DFT results

Formula; Space group; Method; Average volume per atom [Å^3/atom]
La₄O₄Te; #139; r2SCAN+D4; 24.1
ordered CdTe₀.₇₅Se₀.₂₅; #25; r2SCAN+rVV10; 33.0